crystal  symmetry  case  functional  remark  result  experimental value
WC-type hafnium monosulfide  -  P-on-S substitution (PS), 1 of 18 replaced  DFT-PBEsol  -  density of states within about 0.4 eV of the Fermi level 0.212 states/eV per atom  -
In5AlN2As4  #156  Sn-on-As substitution (SnAs) (site 1 of 4), 1 of 12 replaced  DFT-r2SCAN  -  density of states within about 0.4 eV of the Fermi level 0.125 states/eV per atom  -
In2GeO  Fdd2  -  DFT-HSE06  -  calculated band gap 0.00 eV  -
AuAg2  I4/mmm  neutral Au vacancy, 27-atom cell, Au-rich  DFT-PBEsol  -  formation energy 0.89 eV  -
wolframite-type scandium tantalate  #13  Hf-on-Sc substitution (HfSc), 1 of 4 replaced  r²SCAN+rVV10  -  substitution energy 1.88 eV  -
InGaO3 II  -  Gd-on-In substitution (GdIn), 1 of 6 replaced  DD-PBE0  -  calculated widest gap near the Fermi level 4.064 eV; calculated gap between filled and empty levels 4.064 eV; net spin moment of the cell 7 μB; largest spin moment on one atom 6.928 μB  undoped InGaO3 (β-Ga2O3 type, C2/m): band gap 3.3 eV (approximate)
KCdBiCl6 (potassium cadmium bismuth chloride)  #149  (11-20) facet, 13.8-Å-thick slab  DFT-r2SCAN  -  mean distance to the nearest neighbour 2.628 Å; distance between the film's outermost nuclei 12.80 Å; shortest distance between two atoms 2.398 Å  -
Zn4HfSn3O12  P-1  -  LAK  doubtful: it includes the strain energy of another functional's geometry  formation energy -2.14 eV/atom  -
Ta2Nb4C3 (tantalum niobium carbide)  #8  Mo-on-Nb substitution (MoNb) (site 4 of 4), 1 of 12 replaced  DFT-HSE06  -  substitution energy 0.83 eV  -
Sc3Pt4In intermetallic  #166  -  vdW-DF3-opt2  doubtful: it includes the strain energy of another functional's geometry  formation energy -1.11 eV/atom  -
IrCo6Pt intermetallic  #187  neutral Pt-on-Co antisite (PtCo) (site 1 of 2), 24 atoms per supercell  BEEF-vdW  -  density of states within about 0.4 eV of the Fermi level 1.010 states/eV per atom; spin polarisation near the Fermi level -33.81 %; net spin moment of the cell 32.68 μB; largest spin moment on one atom 1.765 μB  -
PbGeSn2Se3Te  Amm2  -  rVV10  -  formation energy -0.36 eV/atom  -
Ru2PtAg intermetallic  #160  -  PET-OMAD-S (machine-learned potential)  -  shear modulus (Hill average) 90.69 GPa; Young's modulus (Hill average) 239.6 GPa; elastic constant C11 434.4 GPa; elastic constant C12 172.0 GPa; elastic constant C13 120.0 GPa; elastic constant C33 340.4 GPa  -
Bi2Ge3O9  #176  Se-on-Ge substitution (SeGe), 1 of 6 replaced  AM05  doubtful: it includes the strain energy of another functional's geometry  substitution energy 3.60 eV  -
Hg2Zn3CdS2Se4  #1  -  DFT-r2SCAN  -  formation energy -0.65 eV/atom  -
Ru3Ni intermetallic  #187  (11-20) facet, 6.7-Å-thick slab  optB86b-vdW  -  work function 4.70 eV  -
TiMnCoSn intermetallic  #216  neutral Mn-on-Co antisite (MnCo), 32 atoms per supercell  mBEEF  doubtful: the moment doesn't fit the electron count, so bands are partly filled on this k-mesh  net spin moment of the cell 25.33 μB; largest spin moment on one atom 3.336 μB  -
fergusonite LuNbO4  C2/c  Cd substituting for Lu, 1 in 4  DFT-r2SCAN  -  net spin moment of the cell 0.993 μB; largest spin moment on one atom 0.077 μB  -
CsMnCrF6  P312  neutral Li interstitial, 27-atom cell  DFT-r2SCAN  -  largest shift of a host atom 0.285 Å  -
calcium metagermanate wollastonite  -  Pb-on-Ge substitution (PbGe) (site 3 of 3), 1 of 6 replaced  r²SCAN+rVV10  -  substitution energy 3.58 eV  -
Ca2Cu2AsSb  #187  (11-20) facet, 4.3-Å-thick slab  DFT-r2SCAN  -  surface energy 0.92 J/m2  -
Cs4PtO4 (cesium platinum oxide)  -  slab model of the (010) surface, film thickness ~13 Å, plane indexed on the ordered lattice  DFT-r2SCAN  -  density of states within about 0.2 eV of the Fermi level 1.145 states/eV per atom  -
PtZnAg7 intermetallic  #44  -  HISS  -  calculated band gap 0.00 eV  -
Sc4InSnC2  P-6m2  -  DFT-r2SCAN  -  density of states within about 0.4 eV of the Fermi level 0.365 states/eV per atom  -
Ru2OsP12 (ruthenium osmium phosphide)  #1  -  PBEsol+DMFT  -  largest lasting moment of a d shell in the paramagnet 0.049 μB; largest instantaneous moment of a d shell 1.342 μB  -
LaAg2Zn  -  (11-20) film, about 11 Å thick (on the ordered crystal's own axes), with Cu for the outermost Ag  BEEF-vdW  -  density of states within about 0.2 eV of the Fermi level 0.792 states/eV per atom  -
RhCo8S8  I4/mmm  Fe substituting for Co, 1 in 16  r²SCAN+rVV10  -  density of states within about 0.4 eV of the Fermi level 0.470 states/eV per atom  -
Ga3Al3N5P  Pm  neutral Ga vacancy (site 2 of 3), 24-atom cell  DFT-r2SCAN  -  calculated widest gap near the Fermi level 0.330 eV; calculated gap between filled and empty levels 0.000 eV  -
IrSnS4 (iridium tin sulfide)  #10  -  rVV10  -  lowest optical phonon at the zone centre (negative if imaginary) 83.00 cm⁻¹  -
NaY2AgSe4 (sodium yttrium silver selenide)  #10  neutral Na vacancy (VNa), 32 atoms per supercell  HLE17  -  calculated widest gap near the Fermi level 2.394 eV; calculated gap between filled and empty levels 0.000 eV  -
Ir2Ni intermetallic  #139  (0 0 1) facet, 16.2-Å-thick slab  vdW-DF3-opt1  -  density of states within about 0.2 eV of the Fermi level 1.471 states/eV per atom  -
NbW2Mo  -  (010) film, about 9 Å thick (on the ordered crystal's own axes)  DFT-PBEsol  -  density of states within about 0.2 eV of the Fermi level 0.699 states/eV per atom  -